Calculated properties

Formula	Space group	Case	Method	Remark	Result
lithium aluminide	#227	paired Li and Al vacancies	GGA-PBEsol	the same calculation in r2SCAN missed its lab check on diffusion in compounds; its lowest form is 2 × Li vacancy plus Li on Al's site; a lower path may exist	Em 1.06 eV; Em relative to the lowest metastable minimum on the path 0.84 eV; transition-state energy referenced to the unreconstructed defect 0.68 eV
Si vacancy on Mo/Si-terminated A15 Mo3Si(211)	-	ideal cut, lowest-energy termination	r²SCAN	this method missed its lab check on pure metals' adatoms; a lower path may exist; this ideal face wouldn't be stable in equilibrium	migration energy barrier transverse to [01-1] 2.04 eV; sum of formation and migration energies for diffusion across [01-1], stoichiometric composition at 300 °C 4.40 eV
hafnium mononitride	#225	migration of the silver interstitial	optB86b-vdW on r2SCAN geometries	not checked against measurements	barrier to long-range 3D migration 1.86 eV; formation energy of the highest transition state for Ag migration, referenced to bulk Ag 12.62 eV; relative energy of the true interstitial configuration, referenced to the most stable configuration with the atom on a host site 1.42 eV; Em for the direct interstitial mechanism, solute never residing on a host site 0.44 eV
Al self-interstitial diffusion along the Σ3 (112)[1-10] symmetric tilt GB in CsCl-type NiAl	-	-	GGA-PBEsol	not checked against measurements	Em along [1-10] 1.00 eV